Simulation summary

With r2SCAN meta-GGA, we obtain for a Zn atom (bonded to 4 O; 3.66 Å from the defect) at an O vacancy holding one H (charge -1; as H on metal; the missing O was bonded to 1 In, 1 Ga and 1 Zn; nearest metals Ga at 1.4 Å, In at 1.7 Å, Zn at 2.2 Å, Zn at 3.3 Å and In at 3.5 Å) in a-InGaZnO4 (remark: such values missed their lab check; a learned potential made the glass; metals trap two of the electrons, and in HSE06 such forms are almost never as stable as charge +1) a quadrupole coupling C_Q of ⁶⁷Zn of -22.9 MHz and a field-gradient asymmetry η of 0.85.